tetragonal PbTiO3 [P4mm], interstitial Mn by DFT-HSE06 (remark: a lower state may be missing; a further charge may be stable; this method missed its lab check) -> maximum stable charge state 3 e, minimum stable charge state 0.00 e
cubic boron arsenide [F4̄3m], erbium atom occupying a boron lattice site by r²SCAN with HSE06 band edges -> maximum stable charge state 2 e, minimum stable charge state 0.00 e
cubic Zn4SeS3 [No. 215], As_Zn, an ordered alloy by r²SCAN with HSE06 band edges (remark: a charge may not be stable) -> maximum stable charge state 2 e
InAl3As4 [P-43m], Mo on In's site, an ordered alloy by DD-RSH-CAM -> maximum stable charge state 1 e, minimum stable charge state -1 e